First-principles data

Within hybrid DFT (HSE06), a Mg_In center (site 5 of 5) in rhombohedral In₅Al₂N₃As₄ (R3m) (1 in 15) is found to have a substitutional energy of -0.7 eV. Within DFT (r2SCAN), trigonal cesium sodium mercury fluoride CsNaHgF₆ (P312) (remark: doubtful: it includes the strain energy of another functional's geometry) is found to have a ΔEf of -1.9 eV/atom. The (001) surface plane of orthorhombic indium nickel oxide InNiO₃ (Pnma) (5.1 Å film) was studied in PET-OMat-S (machine-learned potential), where its surface energy γ equals 1.1 J m⁻². Within DFT-PBEsol, the (010) surface of Rb2PdO2 (Cmc21) (5.6 Å film) is found to have an electron affinity (EA) of 0.7 eV. A (001)-oriented film of Mg₂Zr₂Zn intermetallic (about 10 Å thick (on the ordered crystal's own axes), with Hg for the outermost Mg) was studied in HISS+SOC, where its density of states N(E) averaged over approximately EF ± 0.2 eV equals 0.526 states/eV per atom. CaMg2Zn9 (C2/m) was studied in PET-MAD-S 1.6 (machine-learned potential) (remark: without LO-TO splitting), where its top zone-centre optical mode equals 255 cm^-1. orthorhombic Ca₆CuPd₂Au₃ intermetallic (Cmmm) was studied in hybrid DFT (HSE06), where its density of states N(E) averaged over approximately EF ± 0.4 eV equals 0.429 states/eV per atom, its GH equals 22.49 GPa, its modulus of elasticity (Hill average) equals 58.34 GPa, its Γ-point frequency of the computational cell's topmost phonon branch equals 210.4 cm^-1, its enthalpy of mixing ΔH_mix from the P4/mmm end members Ca₂PdAu and Ca₂CuAu equals -6.017 meV/atom and its VRH Poisson's ratio equals 0.297. The (100) surface of Au2Zn2In (P4/mbm) (11.7 Å film) was studied in r2SCAN+SOC, where its density of states N(E) averaged over approximately EF ± 0.2 eV equals 0.304 states/eV per atom. Within r2SCAN-L, a Cuᵢ× center in tetragonal copper cobalt telluride CuCo₂Te₄ (I4₁/amd) (28-atom cell, from the pure elements) (remark: doubtful: it includes the strain energy of another functional's geometry) is found to have a defect formation energy of 0.9 eV. ZrReS4 (C2/m) was studied in r2SCAN+rVV10, where its cell volume per atom equals 20 A^3/atom. Within hybrid DFT (HSE06), the (110) surface plane of tetragonal Hf₂Ti₃CN₄ (I4mm) (8.7 Å film) is found to have a density of states N(E) averaged over approximately EF ± 0.2 eV of 0.239 states/eV per atom. Within DFT (r2SCAN), rhombohedral Hf₃Ti₄CN₆ (R3m) is found to have a cell parameter a of 3.113 Å and a lattice constant c of 52.84 Å.